Simulation summary

Task: estimate the DFT (PBEsol) result for cubic W7Mo24Pt (No. 225).
Answer: magnetization M 0.00 μB/atom